## olivine-type MgCaGeO₄
r²SCAN results
V/N: 12.8 Å^3/atom

## germanium ditelluride in I4̄2d
r2SCAN+rVV10 results
K0: 16 GPa

## AuNb in Pmmn
r²SCAN results
V/N: 17.7 Å^3/atom

## Tl2HfS3 in P21/m
r²SCAN results
energy to release solid elemental sulfur: 1.61 eV per S atom
first-step mass loss due to S release: 4.7 %

## VHfI₆ in R3, double counting: following, bands: pbesol, kelvin: 600
PBEsol+DMFT at 600 K results
magnetic-ion share of the DOS at whichever edge of that gap has the smaller share: 15 %

## ZnSiAsP in I2₁2₁2₁
r2SCAN+rVV10 results
formation enthalpy: -0.32 eV atom⁻¹

## lithium strontium orthosilicate in P3₁21
r²SCAN results
V/N: 11.3 Å^3/atom

## wurtzite-derived Mg₂SbN₃ in Cmc2₁, ion: Mg, by: vacancy, directions: 1
a learned potential (on structures that it relaxed and DFT didn't) results
MLIP migration energy for vacancy-mediated Mg diffusion along the most favorable pathway: 1.01 eV